Simulation summary

- CH<sub>3</sub>C(O)CHC(CH<sub>2</sub>)O* → CH<sub>3</sub>C(O)CHC(CH)O* + H* on the Si-terminated CoSi<sub>2</sub>(111) surface: rev-vdW-DF2 (remark: the surface itself rearranges) carbon-hydrogen distance in the activated complex (bond being broken) 1.48 angstrom, magnitude of the imaginary frequency at the transition state in the rigid-slab approximation 910 1/cm, net Bader charge of the adsorbate at the transition state -2.03 e, ΔZPE‡ (forward) -0.19 eV
- C dangling bond (three Si back bonds) near the interface of SiO<sub>2</sub> with the polar faces of 4H-SiC, 0.8 Å into the 4H-SiC from interface 2, the C face, (000-1), of 4H-SiC against SiO2, total charge 0, reaction: C• + HF → C-F + H: DFT (r2SCAN) (remark: one path at one site in one model; only H's modes are counted; not checked against measurements) zero-point energy correction to the forward activation energy, with hydrogen -0.241 eV, zero-point energy of the transition state minus that of the reactant state, with deuterium -0.170 eV, zero-point energy correction to the reverse barrier for hydrogen 0.019 eV, ΔZPE‡_rev (D) 0.014 eV, zero-point energy of the products minus that of the reactants, with hydrogen -0.260 eV, ZPE correction to the reaction energy (D) -0.184 eV
- cubic Nb (niobium metal) [Im-3m], exchange of a solute In atom with a neighboring Nb vacancy, d = 2.86 Å, Δ(x, y, z) = (0.5, 0.5, 0.5) in fractional coordinates: r2SCAN + a wind-force scattering model (remark: this method missed its lab check; its sign is often wrong in transition metals) wind effective charge–resistivity product K for current along the hop direction (negative if the atom is pushed with the electrons) 69 μΩ cm
- gaseous SnEt, name: ethyltin: binary-encounter-Bethe (BEB) theory on Hartree-Fock orbitals with an ωB97M-V threshold (remark: not checked against measurements) Maxwellian electron-impact ionization rate coefficient at T<sub>e</sub> = 2 eV 1.5e-15 m³/s, Maxwellian electron-impact ionization rate coefficient at T<sub>e</sub> = 3 eV 6.8e-15 m³/s, Maxwellian electron-impact ionization rate coefficient at T<sub>e</sub> = 5 eV 2.8e-14 m³/s, Maxwellian electron-impact ionization rate coefficient at T<sub>e</sub> = 10 eV 1e-13 m³/s
- hexagonal La2O3 [P-3m1], Sc on La's site, in its lowest form at each charge: DD-r2SCAN (remark: not checked against measurements) ΔV<sub>rel</sub> (q = +1, E<sub>F</sub> = E<sub>V</sub>) -2.9 Å³, relaxation volume for q = +1, E<sub>F</sub> at the CBM -2.4 Å³
- amorphous In-Ga-Zn oxide (In:Ga:Zn = 1:1:4), O atom (bonded to 1 In and 3 Zn; 3.14 Å from the defect) at interstitial H (charge +1; as a hydroxyl; nearest metals Zn at 2.4 Å, Ga at 2.5 Å, Zn at 2.7 Å, Zn at 2.7 Å and Zn at 2.7 Å): HSE06 on r2SCAN geometries (remark: such values missed their lab check; a learned potential made the glass; includes a lasting rearrangement of the glass) oxygen-17 quadrupolar coupling C_Q 2.02 MHz
- atomic N adsorbed on fluorinated anatase TiO2(101), with 5.2 terminal F and 5.2 bridging F per nm², 0.86/nm² coverage: r2SCAN+rVV10 (remark: a bond of the surface opens) net charge of the adsorbed species by Bader partitioning -0.49 e, vacuum-level change caused by the adsorbate -0.02 eV, adsorbate magnetic moment, Hirshfeld spin analysis, magnitude 0.45 μB
- a bilayer of α-In2Se3 (fourfold side up) on α-In2Se3 (fourfold side down) sliding from AbBcA BaCcB to AbBcA CbAaC stacking, at -2% biaxial strain, sites lettered from the bottom, anions in capitals: optB86b-vdW (remark: not checked against measurements) 2D elastic coefficient C11 for an individual layer 74.8 N/m, 2D elastic coefficient C12 for an individual layer 33.3 N/m
- OH-terminated α-cristobalite SiO<sub>2</sub>(101) with 4.9 single Si-OH groups per nm², band of the wag of NH2 bonded to Mo (mixed with the Mo-N stretch of NH2 bonded to Mo; one mode per cell) at the reacting site after the step O-MoCl4* + NH3 → O-MoCl3(NH2)* + HCl (earlier: MoCl5 binds at O-H and loses Cl as HCl), lateral cell size 1.6 nm²: r2SCAN+rVV10 (remark: the product may have lower forms; less sure, as it couples to atoms that were held) weight of the assigned motion in the band 56 %
- cubic ordered Si<sub>0.5</sub>Ge<sub>0.5</sub> [F-43m], struck Ge lattice atom, PKA bonded to 4 Si, 144-atom supercell, 0 K, recoil along [-0.08 -1 -0.75], 33° from the direction to a bonded neighbor, impact parameter 0.6 Å relative to the Ge atom 3.9 Å ahead: r2SCAN molecular dynamics peak kinetic energy of the most energetic secondary recoil for a primary recoil of 46.9 eV 13.4 eV, peak kinetic energy of the most energetic secondary recoil for a primary recoil of 51.4 eV 15.5 eV
- beta-Si3N4 [P63/m], C on N's site next to C on Si's site, charge 0, spin 1/2, on the N site with 3 Si at a mean 1.73 Å, about Cs symmetry, nucleus: N with 3 Si at 1.73 to 1.74 Å, 2.85 Å from the atom with the most spin, mean of 2 alike: hybrid DFT (HSE06) p-orbital spin population in the atom's PAW sphere 0.035 electrons
- Si–Cl cleavage through HF-assisted water attack on SiCl(OH)<sub>2</sub>-Cl in aqueous solution, 3 added explicit waters, c(etchant) = 1 mol/L, along the associative path: ωB97M-V/SMD//B3LYP-D4 (remark: this method missed its lab check; the change with temperature is unreliable) maximum Gibbs energy rise from the reactants or any minimum to a later transition state at 80 °C 55.7 kJ/mol, lg(k/s⁻¹) per bond from Eyring theory at 80 °C and c(etchant) = 1 mol/L 4.6
- molecular O<sub>2</sub> at an interstitial site in a-In-Ga-O (In:Ga atomic ratio 1:5), next to a cavity, relaxed structure at charge 0: triplet-state O<sub>2</sub>, first O not metal-bound, second O bound to Ga at 2.34 Å, E<sub>F</sub> = E<sub>C</sub>, O<sub>2</sub> gas reference: DFT (r2SCAN) (remark: a learned potential made the glass; not checked against measurements, and a related check on crystals missed; without dispersion; one site in one model) defect formation energy E^f[X^q] for q = 0 0.71 eV, defect formation energy E^f[X^q] for q = -1 -0.38 eV, defect formation energy E^f[X^q] for q = -2 -0.91 eV
- otherwise hydrogen-covered (0001) face of 4H-SiC with bilayer steps, reaction SiF4(g) → SiF3* + F* (dissociative adsorption) at two neighbouring atoms of a step's edge (bare C and bare C), 2.62 nm² slab cell: transition-state theory on rev-vdW-DF2//r2SCAN+rVV10 (remark: r2SCAN+rVV10 missed its lab check on barriers; a barrierless path may exist; a spin crossing wasn't calculated) base-10 logarithm of the per-site rate (s⁻¹, per free site) of barrier crossing from the gas at 1 Torr and 1100 °C -1.1, base-10 logarithm of the per-site rate (s⁻¹, per free site) of barrier crossing from the gas at 1 Torr and 1350 °C -0.4, base-10 logarithm of the per-site rate (s⁻¹, per free site) of barrier crossing from the gas at 1 Torr and 1600 °C 0.1
- CH3NCH2 adsorbed on Ni(111): rev-vdW-DF2 smallest bond length between C of the adsorbate and Ni of the surface 1.94 angstrom, smallest bond length between N of the adsorbate and Ni of the surface 1.92 angstrom, length of the C–H bond in the adsorbed state 1.10 angstrom, longest C-N bond length in the adsorbate 1.47 angstrom
- (CH3)2NNH2 on Cu(111): detailed balance with unit sticking on r2SCAN+rVV10//rev-vdW-DF2 (remark: the same calculation in rev-vdW-DF2 missed its lab check on binding energies) log10 of the desorption rate constant in s⁻¹ at 200 °C 5.6, log10 of the desorption rate constant in s⁻¹ at 300 °C 7.6, log10 of the desorption rate constant in s⁻¹ at 400 °C 9.0
- porous organosilicate glass (SiCOH) with a CH3:Si ratio of 2:3 (Si<sub>27</sub>C<sub>18</sub>O<sub>45</sub>H<sub>54</sub> model), reaction Si-CH3 + H2O → Si-OH + CH4 of one molecule with one Si-CH3 bond, lowest of all such bonds tested: rev-vdW-DF2 on r2SCAN+rVV10 geometries (remark: the same calculation in r2SCAN+rVV10 missed its lab check on reaction energies; the glass is a bond-switching model) reaction energy (relative to the gas-phase molecule and pristine glass, by-product in the gas phase, negative if exothermic) -1.17 eV
- amorphous In-Ga oxide (In:Ga = 2:1), In atom (neighbours O at 2.09, 2.10, 2.12, 2.16 and 2.24 Å; nearest metal In at 3.16 Å; 5.02 Å from the defect) at an O vacancy holding one H (charge 0; as H on metal; the missing O was bonded to 2 In and 1 Ga; nearest metals In at 1.9 Å, In at 2.0 Å, Ga at 2.7 Å, In at 3.4 Å and In at 3.6 Å): HSE06 on r2SCAN geometries (remark: a learned potential made the glass; it may ionize in a larger cell; this form is never the stable one in HSE06) site-projected s spin magnetisation (PAW sphere) 0.004 electrons, p-orbital spin population in the atom's PAW sphere 0.002 electrons, d spin density integrated over the atom's PAW sphere 0.001 electrons
- reaction Pt(acac)2* → Pt(CH3C(O)CHC(CH2)O)(acac)* + H* on Si-terminated PtSi(011) (axes b < a < c), acac: acetylacetonate: rev-vdW-DF2 (remark: this method missed its lab check) forward activation barrier from the adsorbed reactant 0.94 eV, apparent activation barrier, referenced to the gas-phase reactant -1.17 eV
- gas-phase dissociation InCl(NMe3) → In(NMe3) + Cl: B2GP-PLYP-D3(BJ)//ωB97X-D3(BJ) (remark: not checked against measurements) bond dissociation energy at 0 K 4.59 eV
- rutile SnO2 [P42/mnm], vacancy of O, in its lowest form at each charge: DD-r2SCAN (remark: the supercell may bias an open shell's anisotropy; not checked against measurements) lowest of the three principal elastic dipole components, charge +1, Fermi level pinned to the VBM (positive = lattice dilation) -1.5 eV, intermediate principal value of the force dipole tensor (elastic dipole, positive for dilation of the crystal) in the +1 charge state, E<sub>F</sub> at the valence band top 2.2 eV, P<sub>1</sub> in the +1 charge state for E<sub>F</sub> = E<sub>v</sub> (elastic dipole principal values ordered P<sub>1</sub> ≥ P<sub>2</sub> ≥ P<sub>3</sub>, positive for dilatation of the crystal) 3.3 eV
- C<sub>2</sub>H<sub>5</sub>(ads) → CH<sub>3</sub>(ads) + CH<sub>2</sub>(ads) on W(110): optB88-vdW//rev-vdW-DF2 (remark: the same calculation in rev-vdW-DF2 missed its lab check) forward activation barrier from the adsorbed reactant 1.13 eV
- amorphous In-Ga-Zn oxide (In:Ga:Zn = 5:1:3), In atom (bonded to 5 O; 3.77 Å from the defect) at interstitial H (charge -1; as H on metal; nearest metals Zn at 1.7 Å, Ga at 1.7 Å, Zn at 2.8 Å, Zn at 2.9 Å and Ga at 3.1 Å): DFT (r2SCAN) (remark: such values missed their lab check, which had only other elements; a learned potential made the glass; usually not the lowest form at this charge; includes a lasting rearrangement of the glass) QCC C_Q for In-115 -406 MHz, EFG asymmetry parameter η 0.51
- reaction AlH2(N(CH3)3)* → AlH2* + N(CH3)3* on Al-terminated θ-CuAl2(001): optB88-vdW//rev-vdW-DF2 (remark: this method puts whole depositions too far uphill) Δ<sub>r</sub>E for separately adsorbed species 0.04 eV